Computed values

formula & symmetry & system & theory & remark & result \\
\hline
C14H14O3 & P-1 & - & r2SCAN+rVV10 shifted to the HSE06 gap & - & Abbe number V$_{d}$ 6.8 \\
IrPtTi$_{2}$ & Cmmm & iridium-193 Mössbauer spectra & r2SCAN meta-GGA & - & QS(Ir) -1.80 mm/s; Ir-site V$_{zz}$ -11.6 ×10²¹ V/m²; Ir quadrupolar asymmetry parameter η$_{Q}$ 0.18 \\
Mg2ZrAg & P4/mmm & - & r2SCAN meta-GGA & - & θ$_{CW}$ 97 K \\
Al$_{3}$Sc$_{2}$V & R$\bar{3}$m & - & r2SCAN meta-GGA & - & θ$_{CW}$ -675 K \\
In$_{2}$O$_{3}$ & Pbca & hole carriers & HSE06 + SOC & The holes are so heavy that they may hop rather than move in bands, which the calculation assumes & highest power factor normalised by the relaxation time at 300 K 25 ×10¹⁰ W/(m K² s) \\
F$_{6}$K$_{2}$Mo & P$\bar{3}$m1 & - & r2SCAN + SOC & - & MAE per unit volume -3.76 MJ/m³; magnetocrystalline anisotropy energy -3.2 meV per magnetic atom \\
CaS$_{2}$Sn & P2$_{1}$/m & hole carriers & r2SCAN + SOC & The undoped crystal's own electrons and holes change the coefficient by 10 μV/K or more up to 10¹⁸ per cm³ at 900 K, and the second set's often at heavier doping and lower temperature too. Those values hang on the gap, and on giving electrons and holes the same relaxation time. r2SCAN usually makes a gap too narrow. HSE06 gives these bands a gap of 0.81 eV & peak τ-scaled power factor σS²/τ at 900 K under the constraint abs(S) ≥ 100 μV K⁻¹ 33 ×10¹⁰ W/(m K² s) \\
ordered Ga$_{0.5}$Al$_{0.5}$F$_{3}$ & R$\bar{3}$ & vanadium-on-Ga substitution, at the defect's most favorable μ limit & r2SCAN with HSE06 band edges & - & E$_{form}$ (E$_{F}$ at midgap) 0.07 eV \\